Compound & Symmetry & Case & Method & Remark & Transverse speed of sound in a polycrystal [km/s] & Elastic Debye temperature [K] \\
\hline
tetragonal VFe2Ni5 & I4/mmm, #139 & - & DFT-r2SCAN & doubtful & 3.469 & 514.7 \\
tetragonal Au5NiSb & P4/mmm, #123 & constrained to the Au5NiAs lattice & DFT-r2SCAN & doubtful & 1.429 & 184.9 \\
hexagonal UPdSn & P6/mmm, #191 & - & DFT-r2SCAN & - & 2.051 & 249.3 \\
monoclinic SrPtAl2 & P21/m, #11 & - & DFT-PBEsol & - & 2.420 & 287.0 \\
orthorhombic W2IrPt & Pmmm, #47 & - & DFT-r2SCAN & - & 2.987 & 399.9 \\
orthorhombic ordered Mg0.25Hg0.25Zn0.5Te & Aem2, #39 & - & PET-OMAD-S+D3(BJ) (machine-learned potential) & - & 1.601 & 173.2 \\
orthorhombic TiRu4Al3 & Cmcm, #63 & - & MACE-MPA-0 (machine-learned potential) & - & 3.799 & 521.9 \\
tetragonal CaYFe2O5 & P4/mmm, #123 & - & DFT-PBEsol & - & 3.468 & 516.0 \\
TiPdSi2 & Pmmm & - & DFT-PBEsol & - & 1.959 & 276.2 \\
orthorhombic VRe & Imma, #74 & constrained to the VCr lattice & DFT-r2SCAN & - & 3.639 & 526.5 \\
triclinic Al2SSeTe & P1, #1 & P1 ordering, 62% unlike pairs & PET-OMat-S (machine-learned potential) & - & 2.201 & 240.4 \\
CaZnAs & C2/m & - & PBEsol+D3 & - & 2.467 & 295.9 \\